PBEsol+DMFT gives RhCu7 [P2/m] a largest lasting moment of a d shell in the paramagnet of 0.145 μB, a largest instantaneous moment of a d shell of 1.135 μB and a mass enhancement of the quasiparticles of 1.112.

PBEsol+DMFT predicts that monoclinic V-Zn-Cd-Pb compound VZnCd₂Pb₃ [No. 12] (on the lattice of VZnCd2Ga3) has a largest lasting moment of a d shell in the paramagnet of 1.592 μB, a largest instantaneous moment of a d shell of 2.478 μB and a mass enhancement of the quasiparticles of 2.217.

PBEsol+DMFT predicts that tetragonal osmium iridium cobalt silicide Os₄IrCoSi₂ [No. 115] (on the lattice of Mo4IrCoSi2) has a largest lasting moment of a d shell in the paramagnet of 0.851 μB, a largest instantaneous moment of a d shell of 1.558 μB and a mass enhancement of the quasiparticles of 1.536.

PBEsol+DMFT gives Ag2TiBr6 [R-3] a largest lasting moment of a d shell in the paramagnet of 0.000 μB and a largest instantaneous moment of a d shell of 1.330 μB.

PBEsol+DMFT gives orthorhombic Nb-Ni compound Nb₅Ni [No. 65] (-2% uniaxial strain along [001]) a largest lasting moment of a d shell in the paramagnet of 0.139 μB, a largest instantaneous moment of a d shell of 1.749 μB and a mass enhancement of the quasiparticles of 1.171.

PBEsol+DMFT predicts that tetragonal Ti₂Fe₂RhPtAl₂ [No. 115] has a largest lasting moment of a d shell in the paramagnet of 0.650 μB, a largest instantaneous moment of a d shell of 1.756 μB and a mass enhancement of the quasiparticles of 1.748.

PBEsol+DMFT predicts that cubic Cr-Ru-Fe-Ga compound CrRuFeGa [No. 216] (on the lattice of CrRuFeAl) has a largest lasting moment of a d shell in the paramagnet of 1.378 μB, a largest instantaneous moment of a d shell of 2.350 μB and a mass enhancement of the quasiparticles of 2.354.

PBEsol+DMFT gives trigonal Ru-Ag-Cu compound RuAg₂Cu₃ [No. 156] (+2.4% biaxial strain in the (0001) plane) a largest lasting moment of a d shell in the paramagnet of 0.495 μB, a largest instantaneous moment of a d shell of 1.599 μB and a mass enhancement of the quasiparticles of 1.374.